La₂AuZn₃ [Pmm2] | r²SCAN | electric field gradient (EFG) V_zz at gold nuclei: 45.5 ×10²¹ V/m² | Au quadrupolar asymmetry parameter η_Q: 0.22 | magnitude of e²qQ/h at the Au site: 601 MHz | highest Au NQR frequency: 303 MHz
Ba2IrPdAl4 [Amm2], 193Ir Mössbauer spectrum | r²SCAN | quadrupole splitting ΔE_Q of Ir: 4.39 mm/s | electric field gradient (EFG) V_zz at iridium nuclei: 28.4 ×10²¹ V/m² | Ir quadrupolar asymmetry parameter η_Q: 0.15
Pna21 BiInO3(100) on F-43m ZnSe(110) | r2SCAN+rVV10 with HSE06 band edges (remark: this method missed its lab check) | barrier height for electrons going from ZnSe to BiInO₃: -0.32 eV
FeCuAl₂ [P4/mmm] | r²SCAN (remark: The state that began with all its spins parallel has moments of quite other sizes, and lies 88 meV per spin above this order in r2SCAN, which is far less than in the model. So its spins don't follow the model, and none of these values can be relied on) | maximum spin-wave velocity: 170 km s⁻¹
Na2BiF6 [P42/mnm] | r2SCAN shifted to the HSE06 gap | ordinary index n_o at 589 nm (E ⊥ c): 1.36 | refractive index along the c axis at 589 nm: 1.53
MnIrAl₂ [I4/mmm] | r²SCAN | magnitude of e²qQ/h at the Ir site: 341 MHz | highest Ir NQR frequency: 171 MHz
cubic ZrO₂(111) covered by AlN(0001)A | r2SCAN+rVV10 with HSE06 band edges | barrier height for holes going from AlN to ZrO₂: 0.88 eV | barrier height for electrons going from ZrO₂ to AlN: 1.53 eV
3R-molybdenum sulfide selenide [R3m], vacancy on the selenium sublattice | HSE06 | (0/−) charge transition level above the VBM: 0.67 eV | (0/−) charge transition level below the CBM: 0.71 eV | (−/2−) charge transition level above the VBM: 1.10 eV | (−/2−) charge transition level below the CBM: 0.27 eV
Bi₂In₄S₉(001) covered by InSb(110) | r2SCAN+rVV10 with HSE06 band edges (remark: this method missed its lab check) | barrier height for electrons going from Bi₂In₄S₉ to InSb: -0.72 eV
ecandrewsite (zinc metatitanate), chlorine dopant on an oxygen site, in the growth that favours it most | r2SCAN with HSE06 band edges (remark: further charges may be stable) | formation energy (charge +1, Fermi level at VBM): -1.34 eV
Sr₂InGaS₅ [Cmc2₁] | r²SCAN | rms vibrational amplitude of Sr in the a direction at 298 K: 0.088 angstrom | root mean square displacement (RMSD) of Sr along the crystallographic b axis at 298 K: 0.121 angstrom | Sr c-axis RMS displacement at 298 K: 0.117 angstrom | rms vibrational amplitude of In in the a direction at 298 K: 0.087 angstrom | root mean square displacement (RMSD) of In along the crystallographic b axis at 298 K: 0.125 angstrom | In c-axis RMS displacement at 298 K: 0.106 angstrom
Ca₈Rh₃Au₂ [Cmmm] | r²SCAN | electric field gradient (EFG) V_zz at gold nuclei: -4.24 ×10²¹ V/m² | Au quadrupolar asymmetry parameter η_Q: 0.04 | magnitude of e²qQ/h at the Au site: 56.0 MHz | highest Au NQR frequency: 28.0 MHz
CaMn₃Ga₄O₁₂ [Im3̄] | r²SCAN | magnetic ordering (Curie) temperature: 106 K | T_ord (mean field): 145 K | θ_CW: 145 K | total magnon bandwidth W_mag: 42 meV | spin-wave stiffness: 65 meV Å² | exchange stiffness parameter: 1.4 pJ/m
Bi2WO6 [Pca21], W on Bi's site, site 4a at 0.02 0.58 0.49, in the growth that favours it most | r2SCAN with HSE06 band edges (remark: further charges may be stable) | energy of defect formation with the Fermi level at the gap centre: -0.88 eV
m-lanthanum niobate, antisite niobium on the lanthanum sublattice | r2SCAN with HSE06 band edges | zero-phonon line for hole capture in charge state +1: 3.40 eV | Franck–Condon shift for hole capture at charge +1: 0.99 eV | average phonon energy ⟨ħω⟩ for hole trapping at a defect of charge +1: 56 meV | classical hole capture barrier from the configuration coordinate diagram (initial charge +1): 1.45 eV | PL peak position for radiative hole capture by the +1 charge state: 2.40 eV | full width at half maximum of the emission band at room temperature for hole capture at charge +1: 0.62 eV
VMnNiPt [Pmmm] | r²SCAN | electric field gradient (EFG) V_zz at platinum nuclei: -5.29 ×10²¹ V/m² | Pt quadrupolar asymmetry parameter η_Q: 0.81